First-principles data

LiSbSeS in #9 | DFT (r2SCAN) | band center ε_3p − E_VBM of occupied S states: -2.49 eV